Compound & Case & Functional & Remark & Electronic reaction energy [eV] & Reaction free energy with each gas at 1 bar (200 °C) [eV] & Reaction free energy with each gas at 1 bar (300 °C) [eV] & Reaction free energy with each gas at 1 bar (400 °C) [eV] \\
\hline
the reaction Ir(CH2CHCHCH2)Cp(g) + CH3OH(g) → Ir(s) + 9/2 C2H2(g) + CO(g) + 3 H2(g) & - & rev-vdW-DF2 & this method missed its lab check, putting depositions too far uphill & 10.44 & 4.76 & 3.79 & 2.81 \\
reaction Mo(acac)3(g) + SiH4(g) → Mo(s) + SiH3OC(CH3)(CHC(CH3)(O))(g) + 8/5 CH2CCHCCH(g) + 2 CO2(g) + 43/10 H2(g) & acac: acetylacetonate & RPBE//rev-vdW-DF2 & this method missed its lab check, putting depositions too far uphill & 7.36 & 1.42 & 0.39 & -0.64 \\